crystal & symmetry & case & method & remark & result \\
\hline
CuNiFe & P3m1 & (11$\bar{2}$0) face, 6.2 Å thick & r2SCAN & doubtful: it includes the strain energy of another functional's geometry & surface energy 2.1 J/m2 \\
LiSi$_{2}$N$_{3}$ & Cmc2$_{1}$ & (110) face, 13.7 Å thick & PBE+D3 & - & electron affinity 1.8 eV \\
Si4C2SnGe & I-4 & - & HSE06 & - & computed band gap 0.6 eV \\
InScO3 & C2/m & (001) surface, 19.9 Å film & PBE & - & computed band gap 2.6 eV \\